Ca2AuO2Cl (space group R-3m), (0001) biaxial strain, ε∥ = +2%, ε⊥ = 0 by LDA → electron band mass 0.52 m_e